amorphous InGaZnO4 with 6.9 OH per nm², band of the O-H stretch of OH bonded to two Zn (one mode per cell) at the reacting site before the step O-H* + TiCl4 → O-TiCl3* + HCl, 1.2 nm² cell / PBEsol (remark: such values missed their lab check in r2SCAN+rVV10; one small patch, and a learned potential made the glass) / harmonic wavenumber 3642 cm-1
amorphous oxide of In and Ga in the atomic ratio 1:5, Ga atom (bonded to 5 O at 1.84 to 1.99 Å), quenched sample no. 7, free of defects / r2SCAN (remark: such values missed their lab check; a learned potential made the glass) / ⁷¹Ga QCC (C_Q) -10.5 MHz / quadrupolar asymmetry 0.24
Rh(cyclo[CH2CHCHCHCHCH])(EtCp) adsorbed on Rh(100) / RPBE//rev-vdW-DF2 (remark: the same calculation in rev-vdW-DF2 missed its lab check; an adsorbate's ring lies on the surface, and has nearly left its metal; some starts fell apart, so it may be short-lived) / formation energy referenced to solid Rh and gas-phase CH4 and H2 14.03 eV
C on O's site with added H near the interface of amorphous SiO2 on amorphous InGaZnO4 (model 2), 3.7 Å into the amorphous InGaZnO4 from interface 1 / HISS (remark: one site in one model; a metastable level in HSE06; the glass itself may hold the carrier; the passivant doesn't stay bonded at the defect; includes a wider rearrangement of the stack; an unsure charge correction; its depth differs with its charge; the same calculation in HSE06 missed its lab check) / (+5/+3) charge transition level above the a-InGaZnO4 VBM 3.11 eV
amorphous oxide of Ga and Zn in the atomic ratio 1:5, O atom (bonded to 4 Zn; 3.72 Å from the defect) at interstitial H (charge +1; as a hydroxyl; nearest metals Zn at 2.4 Å, Zn at 2.5 Å, Zn at 2.5 Å, Zn at 2.6 Å and Zn at 2.6 Å) / r2SCAN (remark: not checked against measurements; a learned potential made the glass; without the cell's charged background, about 0.2 eV higher per unit of positive charge; with the core hole its sign may differ) / initial-state chemical shift of the O 1s binding energy from its mean in the defect-free film -0.01 eV / change in the atom's initial-state O 1s binding energy on introducing the defect -0.05 eV
bare Mo(110), Co atom (in C5H5Co; bonded to 5 C, and to 4 Mo of the surface) of the adsorbed product of the step CoCp2 → Co(C5H5)* + C5H5*, coverage 0.89 per nm² / r2SCAN ΔSCF on r2SCAN+rVV10 geometries (remark: its lab check passed, but had no case like this; its calibration, in a metal, may not carry over; the product may have lower forms; less sure for a transition metal in a compound) / Co 2p3/2 binding energy (referenced to the Fermi level, calibrated to one measured line) 778.56 eV
a 2-atom W cluster on α-cristobalite SiO2(101) with 2.4 OSiMe3 and 2.4 OH per nm² / r2SCAN+rVV10 (remark: this method missed its lab check; reactions weren't searched for, so a lower one may exist) / energy of the configuration with broken surface bonds relative to the lowest-energy intact one -3.10 eV
the gas-phase protolysis Ti(CH3O)3F + CH3OH → Ti(CH3O)4 + HF / transition-state theory with Eckart tunneling on PBE0-D3(BJ)//ωB97X-D3(BJ) (remark: the same calculation in ωB97M-V missed its lab check on rates) / log₁₀ of the rate coefficient in cm³ molecule⁻¹ s⁻¹ at 100 °C in the high-pressure limit -17.6 / log₁₀ of the rate coefficient in cm³ molecule⁻¹ s⁻¹ at 200 °C in the high-pressure limit -16.9 / log₁₀ of the rate coefficient in cm³ molecule⁻¹ s⁻¹ at 300 °C in the high-pressure limit -16.5 / log₁₀ of the rate coefficient in cm³ molecule⁻¹ s⁻¹ at 400 °C in the high-pressure limit -16.1
a 5-atom Mo cluster on hydroxylated monoclinic HfO2(-111), with 2.3 terminal OH and 2.3 bridging OH per nm², lowest form found, unreacted with the surface / r2SCAN+rVV10 (remark: this method missed its lab check; the intact adatom is only metastable; rests on an intact structure that is metastable against reacting with the surface) / island binding energy per atom with respect to well-separated adatoms (> 0 if bound) 2.07 eV / reaction energy for cluster(N) → cluster(N−1) + isolated adatom, all adsorbed 2.74 eV
β-Si3N4(0001) with 6.0 OH and 6.0 NH per nm², ordered monolayer of the aminosilane C15H33NSi (O-H* + R-SiMe2(NMe2) → O-SiMe2R* + HNMe2, R = undec-10-enyl), 2 molecules per nm², 1 per cell / BEEF-vdW on rev-vdW-DF2 geometries (remark: not checked against measurements; the uncoated surface has a lower, rebuilt form) / energy change per molecule on reaction of the gas with the uncoated surface (negative if energy is released) -1.50 eV
reaction Ir(C2H4)2(Cp)* + O* → Ir(cyclo[CCHCHCHCH])(C2H4)2* + OH* on Ir(111) precovered with 5.0 O per nm², 1.61 nm² of surface per periodic cell / rev-vdW-DF2 (remark: this method missed its lab check on clean surfaces' barriers; a lower path, on which other bonds change too, may exist; the clean surface was searched harder than the layer; the clean surface's cell may differ in width) / transition-state destabilization relative to the clean surface, both energies referenced to the gas (positive = less stable) 0.26 eV
the aqueous cleavage of the Si-Ge bond of Si(OH)2-Ge on an edge of a ten-atom cage cut from silicon and capped with H, as on a (100) face, with Si elsewhere (a cluster model of SiGe) by HF, 3 further explicit waters, etchant at 1 mol/L, associative path / B3LYP-D4/C-PCM (remark: this method missed its lab check; ωB97M-V's barriers for Ge and SiGe are far above those from measured etch rates) / free-energy increase ΔG at 25 °C between the two states identified by ωB97M-V as setting the barrier 63.4 kJ/mol
HfZrO4 [Pc], complex formed by a zirconium-site vacancy and an oxygen-site vacancy, on the O sublattice with 1 Hf and 2 Zr neighbours, average bond length 2.11 Å, total magnetization 1 μB for q = +1 and 0 μB for q = 0, in a metastable structure at q = +1 / HISS (remark: such values missed their lab check) / E_rel (q = +1, from the q = 0 geometry) 1.43 eV / electron–phonon coupling strength (Huang–Rhys factor) in charge state +1, from the geometry of charge state 0 42 / effective harmonic phonon energy of the q = +1 potential energy curve in the +1/0 configuration coordinate diagram 30 meV / E_rel (q = 0, from the q = +1 geometry) 1.55 eV / electron–phonon coupling strength (Huang–Rhys factor) in charge state 0, from the geometry of charge state +1 42 / effective harmonic phonon energy of the q = 0 potential energy curve in the +1/0 configuration coordinate diagram 33 meV
AuAl2 [Fm-3m], gold-site cobalt, rich limits from the elemental reference phases or the onset of spontaneous vacancy formation, neglecting secondary compound phases / optB86b-vdW on r2SCAN geometries (remark: not checked against measurements) / solution energy of Co under Au-rich conditions, relative to bulk Co 0.10 eV / solution energy of Co under Al-rich conditions, relative to bulk Co -1.22 eV
the reaction SiH3Cl* → SiH2Cl* + H* on Si-terminated NiSi2(111) precovered with 9.5 Cl per nm², 1.15 nm² cell / harmonic transition-state theory on RPBE//rev-vdW-DF2 (remark: the surface itself rearranges; the layer rearranges into a higher form than its reference, and a lower one may exist; the reactant is unbound in this method, so this means little) / log10 k_fwd (s⁻¹) at 200 °C -17.4 / log10 k_fwd (s⁻¹) at 300 °C -12.4 / log10 k_fwd (s⁻¹) at 400 °C -8.9
regular Si atom (as a self-trapping site) near the interface of SiO2 on Si(001), 2.3 Å into the amorphous SiO2 from interface 2, at a site bonded to 4 O, Fermi level at the VBM of Si / r2SCAN (remark: one site in one model; not checked against measurements) / charge-state 0 formation energy measured from the as-built neutral site 0.00 eV
surface step MoF5* + SiI3* → MoF4* + SiFI3* at Si-terminated MoSi2(10-11) in its hexagonal phase / harmonic transition-state theory on r2SCAN+rVV10//rev-vdW-DF2 (remark: the same calculation in rev-vdW-DF2 missed its lab check on barriers; the surface itself rearranges; the path's real top is probably higher; only an estimate, as no saddle converged) / common logarithm of the rate constant of the back reaction in s⁻¹ per site, at 300 °C and unit coverages -0.9
S diffusion along the coincidence interface of Cu(111) with Al-terminated wurtzite AlN(0001), matched at 13:9 surface cells, rotated by 13.9°, AlN strained by -2.2% and -2.2% / RPBE (remark: the same calculation in r2SCAN missed its lab check; an idealized interface) / ΔE_seg (reference: most stable solute site in bulk Cu, negative = segregation favored) -1.22 eV
initially bare diamond(100), with symmetric dimers (2×1), after adsorbing 4.0 HCl per nm², reaction HCl(g) → HCl(surface, split or whole), 1.01 nm² cell / RPBE//r2SCAN+rVV10 (remark: r2SCAN+rVV10 missed its lab check on metals; r2SCAN+rVV10's magnetism here may be an artefact) / mean energy of reaction for building up this coverage from zero -2.73 eV / ΔEr averaged over the coverage interval starting at 1.0 nm⁻² and ending at this coverage -2.74 eV
gas-phase dissociative ionization e⁻ + TiCpBr2 → TiCpBr + Br⁺ + 2 e⁻ / CCSD(T)//ωB97X-D3(BJ) (remark: not checked against measurements; some of this molecule's thresholds have a large triples correction) / thermochemical onset at 0 K 15.54 eV
Ga7AlAs8 [F-43m], aluminum-site lithium, alloy with an ordered atomic arrangement / r2SCAN / Bader charge of the Li atom in charge state -2 0.84 e
In0.5Ga0.5As(110) surface without adsorbates, recoil ejection of Ga from the surface, PKA: Ga with 3 Ga–As bonds to the surface, depth from topmost atom: 0.84 Å, direction: outward normal, cell: 1.46 nm², temperature: 0 K / r2SCAN molecular dynamics (remark: not checked against measurements; from the kinematics of one elastic head-on hit from behind, so not a sputtering threshold) / He ion energy required to give the threshold recoil in a head-on elastic collision 31.0 eV / Ne ion energy required to give the threshold recoil in a head-on elastic collision 9.15 eV / Ar ion energy required to give the threshold recoil in a head-on elastic collision 6.88 eV / Kr ion energy required to give the threshold recoil in a head-on elastic collision 6.42 eV / Xe ion energy required to give the threshold recoil in a head-on elastic collision 7.03 eV / minimum electron kinetic energy needed to reach the recoil threshold 173 keV
amorphous oxide of In and Ga in the atomic ratio 1:2, O atom (bonded to 1 In and 2 Ga; 3.56 Å from the defect) at an O vacancy holding one H (charge +1; as H on metal; the missing O was bonded to 3 Ga; nearest metals Ga at 1.9 Å, Ga at 1.9 Å, Ga at 2.6 Å, In at 3.2 Å and Ga at 3.3 Å) / r2SCAN (remark: such values missed their lab check; a learned potential made the glass) / C_Q (e²qQ/h) of ¹⁷O 6.46 MHz / quadrupolar asymmetry 0.58
interstitial Ru in amorphous CaMgSi2O6, q = +2, cell-to-cell mean / DD-PBE0 on r2SCAN geometries (remark: not checked against measurements; a learned potential made the glass; a lower path may be missing) / diffusion barrier for 10 Å of travel starting at the global-minimum site 2.67 eV
4H-SiC [P6_3mc], complex formed by silicon-site titanium and silicon-site scandium, 4H polytype, charge 0, spin 1/2, on the quasi-cubic site of Si and the quasi-cubic site of Si, about C1 symmetry, nucleus: Si with 4 C at 1.87 to 1.88 Å, 1.87 Å from the atom with the most spin / HSE06 (remark: the isotropic part lacks core polarization) / ²⁹Si A-tensor principal component of least magnitude 27.8 MHz / intermediate-magnitude principal value of the ²⁹Si hyperfine tensor 29.2 MHz / ²⁹Si HF tensor principal value Aii (largest in magnitude) 30.8 MHz
thermal ALD of CoSi2 on Co/Si-terminated CoSi2(110) from CoH(PF3)4, then SiHCl3, then H2, doses: 10 Pa for 2 s then 100 Pa for 10 s then 100 Pa for 10 s, with 5 s purges / a mean-field microkinetic model on optB88-vdW//rev-vdW-DF2 (worse than guessing on published processes) (remark: this model missed its lab check; growth from the precursor alone may be false; some by-products' volatility is assumed; no growth of CoSi2, with solid Co2P favoured; that may be false, as this functional puts deposition too far uphill) / net Co gain per ALD cycle at a substrate temperature of 300 °C 0.028 atoms/nm² / net Si gain per ALD cycle at a substrate temperature of 300 °C 0.014 atoms/nm²
clean Ru(0001) surface, C atom (bonded to H, 2 C and Hf; C-C 1.40 to 1.43 Å, C-Hf 2.50 Å; one of 3 alike) of intact adsorbed Hf(MeCp)2Me(OMe), surface coverage 0.63 nm⁻² / PBEsol ΔSCF on r2SCAN+rVV10 geometries (remark: not checked against measurements; partly dissociated, with a bond stretched by over 18%; at best metastable, as a reacted form is lower) / core-level C 1s binding-energy shift (relative to C bonded to H, 2 C and Hf in gaseous Hf(MeCp)2Me(OMe), a weighted mean over 8 such atoms, after adding the adsorbate-free surface's work function) -0.22 eV
HfC [Fm-3m], Mn migration by the vacancy mechanism, on Hf's site, paired with a vacancy of Hf / r2SCAN / Bader charge of Mn in the lowest-energy configuration 1.23 e / magnetic moment of Mn in the lowest-energy state 2.70 Bohr magnetons / defect relaxation volume in the ground state -4.0 Å3 / nearest manganese-carbon separation in the lowest-energy state 2.06 Å
the reaction Al(C2H5)2F* → Al(C2H5)F* + C2H5* on Al-terminated NiAl(100) / harmonic transition-state theory on r2SCAN+rVV10//rev-vdW-DF2 (remark: the same calculation in rev-vdW-DF2 missed its lab check on barriers; no saddle, as the path falls straight to the products) / log10 k_fwd (s⁻¹) at 200 °C 12.4 / log10 k_fwd (s⁻¹) at 300 °C 12.5 / log10 k_fwd (s⁻¹) at 400 °C 12.5 / common logarithm of the rate constant of the back reaction in s⁻¹ per site, at 300 °C and unit coverages 7.3 / log10 of the reaction probability per gas-surface collision at 300 °C 0.0
Ti2N [P4_2/mnm], interstitial gallium / RPBE on r2SCAN geometries (remark: not checked against measurements) / E_sol(Ga) vs. bulk Ga 3.87 eV
amorphous In-Ga-Zn oxide (In:Ga:Zn = 4:1:1), O atom (bonded to 3 In and 1 Ga; 3.28 Å from the defect) at an O vacancy (charge +2; the missing O was bonded to 2 In and 1 Ga; nearest metals In at 2.3 Å, Ga at 2.6 Å, In at 2.8 Å, Zn at 3.0 Å and In at 3.8 Å) / LAK on r2SCAN geometries (remark: such values missed their lab check; a learned potential made the glass) / C_Q (e²qQ/h) of ¹⁷O 2.83 MHz
Bi-doped InSb (F-43m, 2.3×10²⁰ cm⁻³, 1.56% of Sb sites substituted), ordered neutral dopants, r2SCAN+rVV10 lattice parameters of the pristine host, spin-orbit coupling neglected / LAK on r2SCAN geometries (remark: not checked against measurements) / VBM shift upon doping, with host-core alignment 0.010 eV / spectral weight retained by the valence band edge 100 % / percentage contribution of bismuth to the valence band maximum (VBM) 1.5 % / CBM shift upon doping, with host-core alignment -0.015 eV / unfolded weight at the conduction band edge Ec 100 % / bismuth character of the conduction band edge 0.8 %